rhombohedral Ba6Os2N6O (#148); SevenNet-0 (machine-learned potential); enthalpy of formation -0.83 eV atom⁻¹
tetragonal PtAuCuIn (#119); HSE; computed band gap 0.00 eV